Simulation summary

When tetragonal Zr5Se4 (space group I4/m) (-2% [110] uniaxial strain) is calculated with DFT-r2SCAN, the DOS near EF (about ±0.2 eV) is 0.590 states/eV per atom, the E_strained − E_unstrained is 2.261 meV atom⁻¹ and the stress along the uniaxial loading direction (positive for tension) is -1.620 GPa.
We ran DFT (LDA) on rock-salt neptunium phosphide and found that its DOS near EF (about ±0.2 eV) is 3.463 states/eV per atom, its average vF is 0.932 10⁵ m/s, its spin polarization near the Fermi level is 84.56 %, its Voigt–Reuss–Hill shear modulus is 49.05 GPa, its Hill-averaged Young's modulus is 127.8 GPa and its C11 is 303.0 GPa.
We ran r2SCAN+SOC on rhombohedral Ca4AgAu2Bi (space group R-3m) and found that its DOS near EF (about ±0.2 eV) is 0.390 states/eV per atom.
When cubic KPtF3 (space group Pm-3m) is calculated with AM05, the DOS near EF (about ±0.2 eV) is 0.257 states/eV per atom.
When orthorhombic TiSe (titanium(II) selenide) (space group Pnma) is calculated with GAM, the DOS near EF (about ±0.2 eV) is 0.525 states/eV per atom.
When hexagonal LiLaPd (space group P-62m) is calculated with DFT-r2SCAN, the DOS near EF (about ±0.2 eV) is 0.543 states/eV per atom.
When hexagonal NiTe2 (nickel ditelluride) (space group P63/mmc) is calculated with DFT (LDA), the DOS near EF (about ±0.2 eV) is 0.549 states/eV per atom.
We ran r2SCAN+rVV10 on PdAgSn6 (space group R-3) and found that its DOS near EF (about ±0.2 eV) is 0.413 states/eV per atom.
When tetragonal Ir5Pd (space group P4/mmm) is calculated with DFT-r2SCAN, the DOS near EF (about ±0.2 eV) is 1.038 states/eV per atom.
When orthorhombic NbAg2 (space group Immm) is calculated with WC, the DOS near EF (about ±0.2 eV) is 0.558 states/eV per atom.
We ran TM on tetragonal ZrFeZn5 (space group P4/mmm) and found that its DOS near EF (about ±0.2 eV) is 0.608 states/eV per atom, its spin polarization near the Fermi level is -33.03 % and its largest single-site spin moment (m_max) is 2.276 μB.
We ran DFT-HSE06 on hexagonal Nb3Pt2 (space group P63/mmc) and found that its DOS near EF (about ±0.2 eV) is 0.633 states/eV per atom.
When Ta2WB6 (space group R-3m) (-2% uniaxial strain along [11-20]) is calculated with WC, the DOS near EF (about ±0.2 eV) is 0.349 states/eV per atom.
We ran LAK on NiAuSn8 (space group C222) and found that its DOS near EF (about ±0.2 eV) is 0.347 states/eV per atom.
When tetragonal La4Al2O (space group I4/mmm) (with the lattice vectors of La4In2O) is calculated with mBEEF, the DOS near EF (about ±0.2 eV) is 0.518 states/eV per atom.
We ran DFT-HSE06 on tetragonal PtCo3Al4 (space group P4/mmm) and found that its DOS near EF (about ±0.2 eV) is 0.130 states/eV per atom.
We ran DFT-PBEsol on LaGa2 (space group P6/mmm) (-2% uniaxial strain along [1-100]) and found that its DOS near EF (about ±0.2 eV) is 0.592 states/eV per atom, its average vF is 4.403 10⁵ m/s, its E_strained − E_unstrained is 4.476 meV atom⁻¹ and its stress along the uniaxial loading direction (positive for tension) is -3.110 GPa.
We ran optB88-vdW on tetragonal Pd2CuSn (space group P4/mmm) (pressure: 6 GPa) and found that its DOS near EF (about ±0.2 eV) is 0.406 states/eV per atom and its average vF is 6.799 10⁵ m/s.
When C15 PuNi2 (space group Fd-3m) is calculated with DFT-PBEsol (remark: doubtful), the DOS near EF (about ±0.2 eV) is 2.343 states/eV per atom.
We ran DFT (LDA) on tetragonal TiNbN2 (space group P4/mmm) and found that its DOS near EF (about ±0.2 eV) is 0.473 states/eV per atom and its average vF is 7.766 10⁵ m/s.
We ran DFT-r2SCAN on orthorhombic HfTa2C (space group Cmmm) (uniaxially strained by +3% along [100], zero transverse strain) and found that its DOS near EF (about ±0.2 eV) is 0.496 states/eV per atom, its average vF is 4.590 10⁵ m/s, its E_strained − E_unstrained is 15.00 meV atom⁻¹ and its stress along the uniaxial loading direction (positive for tension) is 9.714 GPa.
We ran TASK on hexagonal chromium heminitride (pressure: 4 GPa) and found that its DOS near EF (about ±0.2 eV) is 0.966 states/eV per atom.
We ran mBEEF on CsCl-type scandium monoantimonide and found that its DOS near EF (about ±0.2 eV) is 1.111 states/eV per atom and its average vF is 3.361 10⁵ m/s.
We ran HSE12s on rhombohedral P (elemental phosphorus) (space group R-3m) (initial space group R-3m) and found that its DOS near EF (about ±0.2 eV) is 0.100 states/eV per atom.